DFT results

compound, space group, method, result
BaGaPO, P3m1, r2SCAN meta-GGA, density-of-states mass of conduction electrons 1.0 m₀; effective density of states at the conduction band edge at 300 K 2.7e+19 per cm³; energy offset of the second conduction band from the first 1.30 eV; effective mass of holes 0.51 m₀; DOS effective mass m*_DOS (holes) 1.2 m₀; valence band effective density of states Nv at 300 K 3.2e+19 per cm³
Lu7Ni2Te2, Imm2, r2SCAN meta-GGA, reflectivity (450 nm) 43 %; reflectivity (550 nm) 42 %; reflectivity (633 nm) 46 %; reflectivity (650 nm) 46 %